AlGa5In [P4/mmm] was studied in r2SCAN meta-GGA, where its mean atomic volume equals 19.5 Å³ per atom. LaCo4Al [Cmmm] was studied in r2SCAN meta-GGA, where its average Bader volume per La atom equals 20.3 Å^3, its average Bader volume per Co atom equals 14.9 Å^3 and its average Bader volume per Al atom equals 12.9 Å^3. Within r2SCAN meta-GGA, Cs3NaNp2O9 [P-3m1] is found to have an EFG Vzz (Na) of -0.28 ×10²¹ V/m², an EFG asymmetry (Na) of 0.00, an absolute value of eQV_zz/h at the sodium nucleus of 0.693 MHz, a highest ν_NQR(Na) of 0.346 MHz, an EFG Vzz (Np) of 24.1 ×10²¹ V/m² and an EFG asymmetry (Np) of 0.00. HfTi5C5 [C2/m] was studied in r2SCAN meta-GGA, where its mean atomic volume equals 11.6 Å³ per atom. Within r2SCAN meta-GGA, Li2OHI [Pnma] is found to have a m*_DOS (electrons) of 0.42 mₑ, a 300 K effective density of conduction-band states NC of 6.8e+18 cm^-3, an energy difference between the first and second conduction bands of 0.58 eV, a hole effective mass mh* of 3.0 mₑ, a hole density-of-states effective mass of 8.8 mₑ and an effective density of states in the valence band at room temperature of 6.5e+20 cm^-3. Within r2SCAN meta-GGA, ScCdTlF6 [Imma] is found to have a Tl 6s electron count per atom (filled states) of 1.9, an occupied Tl 6s band centre relative to the VBM of -1.81 eV, a Tl 6p electron count per atom (filled states) of 0.3, an occupied Tl 6p band centre relative to the VBM of -1.72 eV, a Cd 4d electron count per atom (filled states) of 9.9 and an occupied Cd 4d band centre relative to the VBM of -4.56 eV. Within r2SCAN+rVV10, PdSeI2 [P-1] is found to have a nearest-neighbour Pd–Se distance of 2.43 angstrom, a nearest-neighbour Se–I distance of 2.59 angstrom and a nearest-neighbour Pd–I distance of 2.69 angstrom. Within r2SCAN+rVV10, MgCa4Se5 [R-3m] is found to have an in-plane electron effective mass m*ab of 0.42 mₑ and an electron effective mass along the c axis of 0.54 mₑ. C12H12O3 [P-1] was studied in r2SCAN+rVV10, where its m*_DOS (electrons) equals 4.1 mₑ, its 300 K effective density of conduction-band states NC equals 2.1e+20 cm^-3, its energy difference between the first and second conduction bands equals 0.25 eV, its hole effective mass mh* equals 5.6 mₑ, its hole density-of-states effective mass equals 4.8 mₑ and its effective density of states in the valence band at room temperature equals 2.6e+20 cm^-3. Y4C2O [Imma] was studied in r2SCAN meta-GGA, where its interband ε2 at 3 eV equals 6.2 and its interband ε2 at 5 eV equals 5.2. In experiments on Cr2O3 (R-3c), the band gap is 3.3 eV (crystalline). Within HSE06 hybrid DFT, Rh2O3(II)-type Cr2O3 is found to have a calculated band gap of 4.50 eV. Within r2SCAN+U, HgCuBaF6 [C2] is found to have a formation energy relative to the convex hull of 62 meV per atom, a D_calc of 5.63 g/cm^3 and a formation energy per atom including spin-orbit coupling of -2.522 eV/atom.